Computed values

r²SCAN run on Sm2Co5Ga2 (R-3m), (10-11) surface, ending in Co over Sm and, on the other side, ending in Sm over Co finished: avg. surface energy γs = 1.59 J m-2, average isotropic surface stress (positive = tensile) = 1.2 N/m
r²SCAN run on MgBe2S3 (Cc, #9), (33-1) facet, S termination above MgBe2S finished: avg. surface energy γs = 0.62 J m-2, average isotropic surface stress (positive = tensile) = 0.3 N/m